Calculated properties

r2SCAN predicts that Al4NAs2P (Pmm2) has a unit cell dimension a of 3.767 angstrom, a unit-cell edge length b of 3.763 angstrom, a lattice parameter c of 10.36 angstrom, a crystallographic density Dx of 3.425 g/cm^3, a mean NN distance of 2.251 angstrom and a P–neighbour distance averaged over the 4 closest atoms of 2.340 angstrom.

PBE predicts that a Se_{As} center in wurtzite AlAs (P63mc, no. 186) (1 in every 18 substituted) has a unit cell dimension a of 4.074 angstrom, a lattice parameter c of 6.611 angstrom, a mean dopant-site bond length (CN = 4) of 2.575 angstrom and a volumetric strain based on volume per atom of 0.730 %.